crystal  symmetry  case  method  result
orthorhombic Mo11V  Immm  -  DFT (PBEsol)  θD^el 466.4 K
orthorhombic BaBi2CaZn (100)  Cmc21  4.8 Å film  DFT (PBEsol)  calculated direct band gap 0.870 eV
trigonal Cl6Mn2Pb  P-31m  -  hybrid DFT (HSE06)  heat of formation -1.49 eV per atom
rhombohedral Ga4InP2Sb3  R3m  neutral P_i, 30-atom cell  DFT (PBEsol)  density of states within about 0.4 eV of the Fermi energy 0.144 states/eV per atom